Formula & Case & Theory & Remark & Segregation energy relative to a substitutional site in bulk MoSi₂ (negative = favorable segregation) [eV] \\
\hline
substitutional Cu on an Mo site at the coincidence interface between tetragonal MoSi₂(110) and O-terminated α-quartz SiO₂(0001) & substituting for Mo on the interface plane, one solute atom per 1.59 nm², matched at 9:7 surface cells, rotated by 19°, SiO2 strained by 4.4% and 4% & DFT (r2SCAN) & not checked against measurements; an idealized interface, with no sites tried inside the SiO2; the partner has distorted; the solute relaxes over 1 Å off that site & -2.37 \\